| Compound | Symmetry | System | Functional | Remark | Result | lab value |
|---|---|---|---|---|---|---|
| Li₂AlBTe₄ | Pc, no. 7 | - | B3LYP | with spin-orbit coupling | energy relative to the most stable decomposition products 113 meV/atom | - |
| rocksalt yttrium antimonide | Fm3̄m, no. 225 | - | r2SCAN, with independent particles | - | imaginary part of the film's refractive index at 365 nm 1.93; film n at 365 nm 2.92 | - |
| K₂GeTe₄ | Pnma, no. 62 | temperature: 300 | Boltzmann equation in PET-MAD, on a structure that the potential relaxed and DFT didn't | - | mean frequency-normalised phonon linewidth at 300 K from MLIP-based Boltzmann transport 9.37 % | - |
| WMoTeSe₃ | Pmn2₁, no. 31 | - | HSE06 | - | theoretical energy gap 1.28 eV | - |
| RbNa₂CoV₂O₈ | P3̄m1, no. 164 | start: r²SCAN | GW (G0W0 from r2SCAN) | - | theoretical energy gap 2.97 eV | - |
| K₄In₄Ge₁₂Si₇ | P4̄3n, no. 218 | temperature: 300, mass of: K, mass: 23.0 | Boltzmann equation in PET-MAD, on a structure that the potential relaxed and DFT didn't, with K's mass set to 23 | - | proportion of lattice thermal conductivity due to intermode tunnelling at 300 K (Boltzmann transport, ML interatomic potential, modified mass for one element) 13.48 %; four-phonon scattering fraction for heat-carrying phonons at 300 K (BTE, MLIP, one element's mass changed) 9.7 %; phonon MFP at 50% κ_L accumulation at 300 K from the MLIP-based BTE with the atomic mass of one element modified 65.7 nm; lattice thermal conductivity along the a axis at 300 K from the Boltzmann transport equation using a machine learning interatomic potential, with the mass of one element altered 1.61 W/(m K); κ_L along b at 300 K (BTE, MLIP, one element's mass modified) 1.61 W/(m K); c-axis lattice thermal conductivity κ_l at T = 300 K from Boltzmann transport with a machine-learning force field (MLFF) and a modified mass for one atomic species 1.61 W/(m K) | - |
| BeSi₄S₉ | P4₂/mnm, no. 136 | temperature: 300 | Boltzmann equation in r2SCAN | - | average lattice thermal conductivity at 300 K from the Boltzmann transport equation with r2SCAN 4.76 W/(m K); mean relative phonon linewidth at 300 K (BTE, r2SCAN) 1.27 %; fractional contribution of intermode tunnelling to κ_ph at T = 300 K from the phonon Boltzmann equation in r2SCAN 11.31 % | - |
| Li₂Ca₅Si₄S₈ | P3̄m1, no. 164 | - | HSE06 | - | theoretical energy gap 1.65 eV | - |
| LuSc5Au6Sb8 | I-4 | temperature: 300 | derived from AMSET without the carriers' screening of phonons (r2SCAN's bands fitted to HSE06's, with spin-orbit coupling), and from the phonons' Boltzmann equation (r2SCAN+rVV10) | - | dimensionless figure of merit at 600 K, optimized over hole concentration, with the phonon thermal conductivity scaled from 300 K 2.90 | - |
| CsRbGa₂TaO₅(AsO₄) | P2₁, no. 4 | temperature: 300 | HSE06 | - | c-axis κ_l at T = 300 K obtained by solving the BTE at the HSE06 level 0.76 W/(m K) | - |
| AlHf₆O₉N₃ | R3, no. 146 | - | r²SCAN | - | net spin moment 0.00 Bohr magnetons per atom | - |
| Mg₅SiSb | P4/mmm, no. 123 | - | r2SCAN, for the best-conducting or the mean polarisation | - | lowest plasmon energy for the most conductive or the average polarisation 13.18 eV | - |
| Cd₃Sn | Pm3̄m, no. 221 | - | r2SCAN+rVV10 | - | bulk modulus 57 GPa | - |
| Ba₆Mn₅O₁₅ | R32, no. 155 | temperature: 300 | Boltzmann equation in PET-OMat, on a structure that the potential relaxed and DFT didn't | - | direction-averaged lattice thermal conductivity at 300 K from the phonon BTE with a machine-learning interatomic potential 1.21 W/(m K); lattice thermal conductivity (LTC) along the highest-LTC direction, MLFF-based BTE, 300 K 1.89 W/(m K); min. principal κ_L (300 K, BTE, MLIP) 0.88 W/(m K); κ_L,max/κ_L,min at 300 K (MLIP, BTE) 2.15; mean phonon thermal conductivity κ_ph at 300 K for isotopically pure material (Boltzmann transport, machine-learned force field) 1.21 W/(m K); mean frequency-normalised phonon linewidth at 300 K from MLIP-based Boltzmann transport 6.70 % | - |
| Hg₂CdZnBr₈ | R3m, no. 160 | wavelength: 355, thickness: 2000, diameter: 50, bias: 3, gap: HSE06, bands: semilocal | AMSET (on r2SCAN's bands) | - | photodiode electron mobility μ_n 15.4 cm²/(V s); mobility μ_p of holes in the photodiode material 4.1 cm²/(V s) | - |
| Nb₈InSb | R3̄m, no. 166 | - | r²SCAN | - | volume 18.7 Å3/atom | - |
| Cu₄Mg₂HfTiO₈ | C2, no. 5 | - | r²SCAN | - | shear modulus G 52 GPa; tensile modulus 138 GPa | - |
| cubic calcium indium sulfide | - | - | HSEsol | - | enthalpy of formation -1.11 eV per atom | - |
| IBr (iodine bromide) | Cmcm, no. 63 | - | HSE06+D3 | - | theoretical direct gap E_g^dir 2.57 eV; density ρ 4.80 g cm⁻³; energy relative to the most stable decomposition products -32 meV/atom | IBr (orthorhombic, Cmc21): density 4.416 g/cm³ (279 K) |
| Ag₃CdIn₄ | I4/mmm, no. 139 | - | r2SCAN+rVV10 | - | ħω_p,a 9.19 eV; b-axis plasma energy ħω_p 9.19 eV; plasma energy along the c direction 8.55 eV; maximum plasma frequency over all directions 9.19 eV | - |
| ReRuOs | P2₁/m, no. 11 | (301̄) surface | r²SCAN | - | γ_surf 3.36 J m-2 | - |
| LiCo3Ni4Si14 | C2/m | - | r²SCAN | - | shear modulus G 90 GPa; tensile modulus 231 GPa | - |
| PdPtF₆ | R3̄, no. 148 | - | HSE06 | - | theoretical direct gap E_g^dir 3.53 eV | - |
| CaAl₂ | P6/mmm, no. 191 | - | r2SCAN, from the optical spectrum | - | plasma frequency of the conduction electrons 5.75 eV | - |
| Cu₂ZnTiTe₄ | P3₁, no. 144 | temperature: 900, bands: hse06, carriers: holes, doping: 19 | r2SCAN's bands fitted to HSE06's (with spin-orbit coupling) | - | band gap used in the calculation (HSE06 with spin-orbit coupling) 1.86 eV | - |
| Mg₂W₃O₈ | R3m, no. 160 | - | r2SCAN+U | - | bulk modulus 155 GPa | - |
| rhombohedral bismuth(III) telluride | - | - | HSE06 with spin-orbit coupling | - | HSE06+SOC band gap 0.18 eV; signed inversion gap at the HSE06 level (positive if normal, negative if inverted) -0.65 eV; topological bandgap E_g,topo (HSE06) 0.18 eV | - |
| K₃CuO₃ | P1̄, no. 2 | temperature: 300 | Boltzmann equation in PET-MAD, on a structure that the potential relaxed and DFT didn't | - | κ_C/(κ_P + κ_C) at 300 K (phonon BTE, ML potential) 23.43 %; Γ_4ph/Γ_total of heat-carrying modes (300 K, BTE, ML potential) 16.1 %; phonon mean free path at 50% cumulative lattice thermal conductivity at 300 K (BTE, machine-learning potential) 7.6 nm; κ_ph(300 K) along a from Boltzmann transport with a machine-learned force field 1.62 W/(m K); MLIP-BTE κ_l ∥ b at 300 K 1.25 W/(m K); lattice thermal conductivity κ_L in the c direction at 300 K from the phonon BTE with a machine learning interatomic potential 1.46 W/(m K) | - |
| LiAl₃Si₆ | Pmma, no. 51 | - | r²SCAN | - | shear modulus G 59 GPa; tensile modulus 145 GPa | - |
| Na₂ZnSnO₄ | I4̄, no. 82 | - | r2SCAN+rVV10 | - | net spin moment 0.00 Bohr magnetons per atom | - |
| K₂AgInSb₂ | Ibam, no. 72 | - | r2SCAN+rVV10 | - | density ρ 4.87 g cm⁻³; cohesive energy of the solid 2.64 eV per atom; DOS(E_F) 0.051 per eV per atom | - |
| TlSe (thallium monoselenide) | I4/mmm, no. 139 | - | r²SCAN | - | bulk modulus 44 GPa | TlSe (TlSe type (TlSe I), I4/mcm): bulk modulus 26.8 GPa (polycrystal, 298 K, high-pressure X-ray diffraction) |